Within DFT (PBEsol), the band of the Si-H stretch of SiH bonded to three Si (one mode per cell) at the reacting site before the step Si-H* + Hf(NEtMe)4 → Si-NEtMe* + HfH(NEtMe)3 on Si(100)-(2×1), with one H on each dimer atom (1.2 nm² cell) (remark: not checked against measurements) is found to have an absolute IR intensity A per cell (E-field perpendicular to the surface) of 13 km/mol. Within DFT (PBEsol), the band of the Si-O stretch of OH bonded to Si (mixed with the bend of OH bonded to Si; motion of the slab's own bonds; 4 modes per cell) at the reacting site before the step O-H* + GaMe3 → O-GaMe2* + CH4 on Q³ α-cristobalite SiO2(101) surface (4.9 SiOH nm⁻²) (1.6 nm² cell) (remark: not checked against measurements) is found to have an absolute IR intensity A per cell (E-field perpendicular to the surface) of 300 km/mol.